Calculated properties

Al16CrTi15 [#123] was studied in DFT-r2SCAN, where its bulk modulus K equals 109 GPa.

BiZn2Mn2GaTe4 [Imm2] was studied in r²SCAN+rVV10, where its bulk modulus K equals 46 GPa.

Within DFT-r2SCAN, BaAg2Se2 [I41/amd] is found to have a bulk modulus K of 33 GPa.

Within r²SCAN+U, MnCuLaSrO6 [#146] is found to have a bulk modulus K of 171 GPa.